1. α-alumina, P(O) center, defect charge of -1: r2SCAN average net Bader charge of 2 aluminum atoms at a distance of 2.1 Å from the defect centre 2.44 e, average net Bader charge of 2 aluminum atoms at a distance of 2.2 Å from the defect centre 2.46 e, average net Bader charge of 6 oxygen atoms at a distance of 2.8 Å from the defect centre -1.67 e, average net Bader charge of 4 oxygen atoms at a distance of 2.9 Å from the defect centre -1.69 e, atoms-in-molecules (AIM) charge of one oxygen atom 3.0 Å from the defect's center -1.68 e